Bi2Zn2Mn3In4Te7Se (space group Pmm2) | r2SCAN+rVV10 | energy of formation: -0.39 eV per atom
MgBe6C2N2 (space group R-3m) | DFT-HSE06 | theoretical least direct gap: 5.05 eV
FeNiP (space group P-62m) | DFT-r2SCAN | theoretical band gap: 0.00 eV
Ta2NbCoP2S2 (space group R3m) | DFT-PBEsol | shear modulus: 90 GPa | Young's modulus: 234 GPa